{"compound": "AgBGeSe₄", "space_group": "I4̄", "method": "HSE06", "volume [Å3/atom]": 23.4}